Calculated properties

- Y(NO3)3 (P21/c), electrons: r2SCAN+SOC thermopower at 900 K for a doping level of 1e+18 cm⁻³ -741 uV/K, thermopower at 900 K for a doping level of 1e+19 cm⁻³ -543 uV/K, thermopower at 900 K for a doping level of 1e+20 cm⁻³ -345 uV/K, thermopower at 900 K for a doping level of 1e+21 cm⁻³ -150 uV/K
- coesite (SiO2), hole transport: r2SCAN+SOC thermopower at 900 K for a doping level of 1e+18 cm⁻³ 829 uV/K, thermopower at 900 K for a doping level of 1e+19 cm⁻³ 631 uV/K, thermopower at 900 K for a doping level of 1e+20 cm⁻³ 433 uV/K, thermopower at 900 K for a doping level of 1e+21 cm⁻³ 239 uV/K
- tetragonal Ba3Si4 (P42/mnm), electron carriers: r2SCAN+SOC (remark: The undoped crystal's own electrons and holes change the coefficient by 10 μV/K or more up to 10¹⁹ per cm³ at 300 K, up to 10²⁰ at 600 K and up to 10²⁰ at 900 K, and the second set's often at heavier doping and lower temperature too. Those values hang on the gap, and on giving electrons and holes the same relaxation time. r2SCAN usually makes a gap too narrow. HSE06 gives these bands a gap of 0.33 eV) thermopower at 900 K for a doping level of 1e+18 cm⁻³ -129 uV/K, thermopower at 900 K for a doping level of 1e+19 cm⁻³ -132 uV/K, thermopower at 900 K for a doping level of 1e+20 cm⁻³ -155 uV/K, thermopower at 900 K for a doping level of 1e+21 cm⁻³ -100 uV/K
- tetragonal NbP (I41md), hole transport: HSE06+SOC thermopower at 900 K for a doping level of 1e+18 cm⁻³ -9 uV/K, thermopower at 900 K for a doping level of 1e+19 cm⁻³ -6 uV/K, thermopower at 900 K for a doping level of 1e+20 cm⁻³ 16 uV/K, thermopower at 900 K for a doping level of 1e+21 cm⁻³ 69 uV/K
- rhombohedral CaBiO3 (R3), electron carriers: r2SCAN+SOC (remark: The undoped crystal's own electrons and holes change the coefficient by 10 μV/K or more up to 10¹⁸ per cm³ at 900 K, and the second set's often at heavier doping and lower temperature too. Those values hang on the gap, and on giving electrons and holes the same relaxation time. r2SCAN usually makes a gap too narrow. HSE06 gives these bands a gap of 1.66 eV) thermopower at 900 K for a doping level of 1e+18 cm⁻³ -577 uV/K, thermopower at 900 K for a doping level of 1e+19 cm⁻³ -493 uV/K, thermopower at 900 K for a doping level of 1e+20 cm⁻³ -300 uV/K, thermopower at 900 K for a doping level of 1e+21 cm⁻³ -126 uV/K
- triclinic ZnInAlTe3Se (P1), electron carriers: r2SCAN+SOC thermopower at 900 K for a doping level of 1e+18 cm⁻³ -622 uV/K, thermopower at 900 K for a doping level of 1e+19 cm⁻³ -425 uV/K, thermopower at 900 K for a doping level of 1e+20 cm⁻³ -241 uV/K, thermopower at 900 K for a doping level of 1e+21 cm⁻³ -98 uV/K
- BaZnBi2 (I4/mmm), electrons: r2SCAN+SOC (remark: The undoped crystal's own electrons and holes change the coefficient by 10 μV/K or more up to 10²⁰ per cm³ at 300 K, up to 10²¹ at 600 K and up to 10²¹ at 900 K, and the second set's often at heavier doping and lower temperature too. Those values, of which some even have their sign reversed, hang on the overlap, and on giving electrons and holes the same relaxation time. r2SCAN can close a real gap. HSE06 gives these bands no gap) thermopower at 900 K for a doping level of 1e+18 cm⁻³ -19 uV/K, thermopower at 900 K for a doping level of 1e+19 cm⁻³ -20 uV/K, thermopower at 900 K for a doping level of 1e+20 cm⁻³ -29 uV/K, thermopower at 900 K for a doping level of 1e+21 cm⁻³ -71 uV/K
- monoclinic AgAuCl4 (C2/c), electron carriers: HSE06+SOC thermopower at 900 K for a doping level of 1e+18 cm⁻³ -674 uV/K, thermopower at 900 K for a doping level of 1e+19 cm⁻³ -476 uV/K, thermopower at 900 K for a doping level of 1e+20 cm⁻³ -281 uV/K, thermopower at 900 K for a doping level of 1e+21 cm⁻³ -108 uV/K
- TmAuSn (F-43m), electrons: HSE06 thermopower at 900 K for a doping level of 1e+18 cm⁻³ 0 uV/K, thermopower at 900 K for a doping level of 1e+19 cm⁻³ -25 uV/K, thermopower at 900 K for a doping level of 1e+20 cm⁻³ -167 uV/K, thermopower at 900 K for a doping level of 1e+21 cm⁻³ -88 uV/K
- orthorhombic BaSrGa4O8 (Imm2), electron carriers: r2SCAN+SOC thermopower at 900 K for a doping level of 1e+18 cm⁻³ -511 uV/K, thermopower at 900 K for a doping level of 1e+19 cm⁻³ -315 uV/K, thermopower at 900 K for a doping level of 1e+20 cm⁻³ -138 uV/K
- tetragonal AgInSe2, hole transport: HSE06+SOC thermopower at 900 K for a doping level of 1e+18 cm⁻³ 614 uV/K, thermopower at 900 K for a doping level of 1e+19 cm⁻³ 467 uV/K, thermopower at 900 K for a doping level of 1e+20 cm⁻³ 281 uV/K, thermopower at 900 K for a doping level of 1e+21 cm⁻³ 131 uV/K
- Na4BeAlSi4O12Cl (I-4), holes: r2SCAN+SOC (remark: The holes are so heavy that they may hop rather than move in bands, which the calculation assumes) thermopower at 900 K for a doping level of 1e+18 cm⁻³ 836 uV/K, thermopower at 900 K for a doping level of 1e+19 cm⁻³ 638 uV/K, thermopower at 900 K for a doping level of 1e+20 cm⁻³ 439 uV/K, thermopower at 900 K for a doping level of 1e+21 cm⁻³ 238 uV/K